Computed values

With SCAN, we obtain for PdAuNiSn2 [P3m1] a density of states within about 0.2 eV of the Fermi level of 0.379 states/eV per atom. Calculations on trigonal V2O [P-3m1, #164] with LDA (VWN) yield a density of states within about 0.2 eV of the Fermi level of 0.702 states/eV per atom and a mean Fermi velocity of 2.445 10⁵ m/s. Calculations on rhombohedral Ti3NbCN3 [R3m, #160] with DFT (PBEsol) yield a density of states within about 0.2 eV of the Fermi level of 0.380 states/eV per atom, a shear modulus (Hill average) of 198.5 GPa, a Young's modulus (Hill average) of 487.7 GPa, an elastic constant C11 of 554.9 GPa, an elastic constant C12 of 158.6 GPa and an elastic constant C13 of 185.9 GPa. Calculations on Nb2CSb MAX phase [P6_3/mmc, #194] with r2SCAN+SOC yield a density of states within about 0.2 eV of the Fermi level of 0.518 states/eV per atom. Calculations on hexagonal PdCu2Sn2 [P-6m2, #187] with AM05 yield a density of states within about 0.2 eV of the Fermi level of 0.273 states/eV per atom. Calculations on tetragonal Pd2CuAl [P4/mmm, #123] with DFT-LDA yield a density of states within about 0.2 eV of the Fermi level of 0.176 states/eV per atom and a mean Fermi velocity of 7.296 10⁵ m/s. With WC, we obtain for cubic NbO [Pm-3m, #221] (at a pressure of 2.5 GPa) a density of states within about 0.2 eV of the Fermi level of 0.385 states/eV per atom. With TPSS, we obtain for CrB-type CaSi (ε = -3% along [100], all other strain components zero) a density of states within about 0.2 eV of the Fermi level of 0.469 states/eV per atom, a mean Fermi velocity of 3.953 10⁵ m/s, an energy relative to the unstrained cell of 7.224 meV/atom and a uniaxial stress, positive in tension of -3.089 GPa.